Simulation summary

formula & space group & functional & remark & enthalpy of mixing ΔH_mix from the P21/m end members NaAgF2 and NaAuF2 [meV/atom] \\
\hline
monoclinic sodium silver gold fluoride Na2AgAuF4 & Pm & r2SCAN meta-GGA & doubtful: the cell and its end members may not have kept one structure & 18.36 \\